Calculations on a neutral Rh vacancy defect (site 2 of 4) in Cu2Rh4B3 (Amm2) (36-atom simulation cell) with PBEsol yield a mean density of states in a window of roughly ±0.4 eV centred on E_F of 0.324 states/eV per atom. With HSE06, we obtain for In on the Al site (next to 7 Al and 5 W) in Al8MoW2 (C2/m) (1 out of 24) (remark: doubtful: the average over energy may be far from the value at the Fermi level itself, and can even change the other way) a mean density of states in a window of roughly ±0.4 eV centred on E_F of 0.120 states/eV per atom. With r2SCAN+rVV10, we obtain for a neutral Co vacancy defect in SnCoFe2N (P4/mmm) (30-atom simulation cell) a mean density of states in a window of roughly ±0.4 eV centred on E_F of 0.616 states/eV per atom, a spin polarisation in the vicinity of the Fermi level of -34.10 %, a net spin magnetization integrated over the cell of 30.02 Bohr magnetons and a largest local magnetic moment (spin contribution) of 2.307 Bohr magnetons. Calculations on Ge on the Si site in Pd6Ca2Si (R-3m) (1 out of 4) with r2SCAN yield a mean density of states in a window of roughly ±0.4 eV centred on E_F of 0.222 states/eV per atom. With r2SCAN+SOC, we obtain for Pt28BiSi41 (P-6) a mean density of states in a window of roughly ±0.4 eV centred on E_F of 0.267 states/eV per atom. Calculations on a neutral Pd vacancy defect in InAuPdY (F-43m) (32-atom simulation cell) with r2SCAN yield a mean density of states in a window of roughly ±0.4 eV centred on E_F of 0.482 states/eV per atom. Calculations on neutral antisite Ru on the Mn sublattice in AlFeRuMn (R3m) (32-atom simulation cell) with r2SCAN yield a mean density of states in a window of roughly ±0.4 eV centred on E_F of 0.764 states/eV per atom, a spin polarisation in the vicinity of the Fermi level of -19.91 %, a net spin magnetization integrated over the cell of 15.07 Bohr magnetons and a largest local magnetic moment (spin contribution) of 3.557 Bohr magnetons. With HISS, we obtain for Co on the Ni site in NiIrBaSi2 (I-4m2) (1 out of 5) a mean density of states in a window of roughly ±0.4 eV centred on E_F of 0.292 states/eV per atom. Calculations on a neutral Ir vacancy defect in IrTiO4 (Pmn21) (48-atom simulation cell) with HSE06 (remark: doubtful: the average over energy may be far from the value at the Fermi level itself, and can even change the other way) yield a mean density of states in a window of roughly ±0.4 eV centred on E_F of 0.179 states/eV per atom. Calculations on Mo substituting for Zr in Mg3ZrCu4 (R-3m) (1 in 4) with PBEsol yield a mean density of states in a window of roughly ±0.4 eV centred on E_F of 0.447 states/eV per atom. Calculations on neutral antisite Al on the Cu sublattice in Al4Cu (I4/mmm) (25-atom simulation cell) with r2SCAN+rVV10 (remark: doubtful: the k-mesh, or the interpolation on it, may be too coarse) yield a mean density of states in a window of roughly ±0.4 eV centred on E_F of 0.315 states/eV per atom. With r2SCAN+SOC, we obtain for neutral antisite Zn on the Nb sublattice (site 2 of 5) in ZnWNb14 (P4/mmm) (32-atom simulation cell) a mean density of states in a window of roughly ±0.4 eV centred on E_F of 0.970 states/eV per atom. Calculations on neutral antisite Ir on the Mg sublattice in Ir2FeMg (Fm-3m) (32-atom simulation cell) with MS-PBEl yield a mean density of states in a window of roughly ±0.4 eV centred on E_F of 0.529 states/eV per atom, a spin polarisation in the vicinity of the Fermi level of 25.67 %, a net spin magnetization integrated over the cell of 34.52 Bohr magnetons and a largest local magnetic moment (spin contribution) of 3.375 Bohr magnetons. Calculations on a neutral S vacancy defect (site 5 of 6) in ordered SnS1.5Se0.25Te0.25 (P3m1) (36-atom simulation cell) with rVV10 yield a mean density of states in a window of roughly ±0.4 eV centred on E_F of 0.207 states/eV per atom. With r2SCAN, we obtain for Al2GaLa2Si3 (Pm) a mean density of states in a window of roughly ±0.4 eV centred on E_F of 0.402 states/eV per atom. Calculations on Cu substituting for Ir (site 3 of 3) in Ca2Ir5B4 (Fmmm) (1 in 15) with TM yield a mean density of states in a window of roughly ±0.4 eV centred on E_F of 0.218 states/eV per atom.